First-principles data

KTcO4 in I41/a, at 3 GPa
functional: mBJ
hole effective mass mh* harmonically averaged over directions: 4.746 mₑ

Sr2ZrMoO6 in P4/mmm
functional: DFT-PBE
electronic density of states near the Fermi level (within about 0.2 eV): 0.272 states/eV per atom

orthorhombic AuCoSn8 in C222
functional: DFT-r2SCAN
cell volume per atom: 23.6 Å^3/atom

chromium(III) chloride, two-dimensional crystal
functional: DFT-PBEsol
remark: without LO-TO splitting
top zone-centre optical mode: 379 cm^-1

monoclinic GePt3Si3Zr in Pm, +2% biaxial strain in the (001) plane
functional: vdW-DF-cx
electronic density of states near the Fermi level (within about 0.2 eV): 0.386 states/eV per atom

CuAlW2O8 in C2/c
functional: PET-OMat-S (machine-learned potential)
remark: without LO-TO splitting
top zone-centre optical mode: 851 cm^-1

tetragonal CNa2SeZn2 in P4mm
functional: PBE+D3(BJ)
cell volume per atom: 16.7 Å^3/atom

trigonal AlGa4In3Se8 in P3m1, +1% uniaxial strain along [1-100]
functional: HSE06@PBE
calculated minimum direct energy gap: 1.206 eV